- Zn4SSe3 (P-4m2), Al substituting for Zn (next to 4 Se), 1 in 16: LDA (remark: doubtful: it includes the strain energy of another functional's geometry) substitution energy 0.99 eV
- GaAlS3 (010) surface (Pnma, orthorhombic), 5.3 Å film: vdW-DF2 ionization energy 6.69 eV
- K2AgVS4 (010) surface (Fddd, orthorhombic), 12.8 Å film: GGA-PBEsol calculated smallest direct gap 0.972 eV
- K2Ni4TeSe3 (Amm2, orthorhombic): LDA density of states within about 0.4 eV of the Fermi level 0.939 states/eV per atom
- BaCdP2O7 (barium cadmium pyrophosphate) (P-1, triclinic), substitutional nitrogen impurity at the oxygen site (site 2 of 7), 1 in 28: HISS calculated widest gap near the Fermi level 3.677 eV, calculated gap between filled and empty levels 3.677 eV, net spin moment of the cell 1 μB, largest spin moment on one atom 0.591 μB
- NaGaGeO4 (I-4, tetragonal), substitutional cadmium impurity at the gallium site, 1 in 5: r²SCAN substitution energy 4.73 eV
- Zr2TiNb2N5 (I4mm, tetragonal), substitutional oxygen impurity at the nitrogen site (next to 2 Nb and 4 Zr), 1 in 25: HSE (remark: doubtful: it includes the strain energy of another functional's geometry) substitution energy -2.19 eV
- MnAlSi (001) surface (P4/nmm, tetragonal), 11.4 Å film: GGA-PBEsol surface energy 1.79 J/m2
- ZrAg5 (P4/mmm, tetragonal): AM05 density of states within about 0.4 eV of the Fermi level 0.498 states/eV per atom
- TiRuSi (Pnma, orthorhombic), neutral missing titanium atom, 24-atom cell: r²SCAN mean outward shift of the defect site's first shell of neighbours -0.020 Å, largest shift of a host atom 0.109 Å
- MgCdZnSe3 (P63mc, hexagonal): GAM hole mass (harmonic mean over directions) 0.380 m_e
- AgCu2Sn4, (10-11) film, about 7 Å thick (on the ordered crystal's own axes), with Bi for the outermost Sn: GGA-PBEsol density of states within about 0.2 eV of the Fermi level 0.357 states/eV per atom
- Sr2PtZn (P21/m, monoclinic): SevenNet-0 (machine-learned potential) (remark: without LO-TO splitting) top optical phonon 137 cm-1
- La8Al2Ge (001) surface (C2/m, monoclinic), 20.1 Å film: HSE calculated band gap 0.00 eV
- Ir6Al2B, film, in (111) orientation,, about 9 Å thick (on the ordered crystal's own axes): MS-PBEl density of states within about 0.2 eV of the Fermi level 0.895 states/eV per atom
- SrCo2Sb2 (101) surface (I4/mmm, tetragonal), 12.0 Å film: GGA-PBEsol work function 4.42 eV